GaAs, C in an interstitial position (Cᵢ), q = +1, S = 1/2, approximately C_2v symmetry / PBEsol on HSE06 geometries / net spin on all the As atoms: 0.23 electrons / net spin on all the C atoms: 0.57 electrons / net spin on all the Ga atoms: 0.20 electrons
α-quartz SiO2 (P3221), As on Si's site next to interstitial F, charge +1, spin 1/2, about C1 symmetry / DD-PBE0 on HSE06 geometries / net spin on all the As atoms: 0.00 electrons / net spin on all the F atoms: 0.58 electrons / net spin on all the O atoms: 0.44 electrons / net spin on all the Si atoms: -0.01 electrons
Si, substitutional As next to F in an interstitial position (As_{Si}–Fᵢ), +1 charge state, S = 1/2, symmetry close to Cs / DD-PBE0 on HSE06 geometries (remark: this charge is never the stable one; probably depends on the cell's size) / net spin on all the As atoms: 0.04 electrons / net spin on all the F atoms: 0.02 electrons / net spin on all the Si atoms: 0.93 electrons